compound, space group, system, theory, remark, log10 of the solubility in F atoms per host atom (100 °C), log10 of the solubility in F atoms per host atom (400 °C), log10 of the solubility in F atoms per host atom (800 °C)
HfC, Fm-3m, "F_i defect, F pushes one C aside and takes its lattice position, F2 atmosphere at 1 bar, barring compound formation", PBEsol on rescaled r2SCAN geometries, not checked against measurements, -7.5, -5.5, -4.5